DFT results

compound  space group  theory  remark  incompressibility [GPa]
orthorhombic Ag2Se  Pnma  r2SCAN meta-GGA  -  65
rhombohedral CdAsSe3  R-3  rVV10  -  31
cubic KZnSb  F-43m  GGA-PBEsol  -  35
tetragonal LaPtGe3  I4mm  MACE-MPA-0 (machine-learned potential)  -  96
tetragonal MgScTi  I4mm  GGA-PBEsol  -  63
cubic ordered InAs0.25P0.75  Pm-3m  PET-OMAD-S (machine-learned potential)  -  77
hexagonal ScV2B6  P6/mmm  PET-OMat-S (machine-learned potential)  -  244
trigonal In5AlN3P3  P3m1  PET-OMat-S (machine-learned potential)  -  82
cubic ordered Sr0.75Ca0.25Cl2  Pm-3m  GGA-PBEsol  -  40
rhombohedral HgZn3STe3  R3m  SevenNet-l3i5 (machine-learned potential)  -  43
monoclinic ordered Ba0.375Sr0.625Si2  Pm  GGA-PBEsol  -  35
tetragonal CsCoO2  P4/nmm  GGA-PBEsol  not the ground state; doubtful: it relaxed to a cell whose proportions differ from the given one's by over 8%  38